r²SCAN+rVV10 predicts that SnN₂H₂ in #122 has a volume per atom of 13.7 Å³/atom.